Computed values

Formula, Case, Method, Electron affinity χ [eV]
ordered W0.5Mo0.5S2, two-dimensional structure, PBE, 4.15
SiS2, sheet, HSEsol, 3.55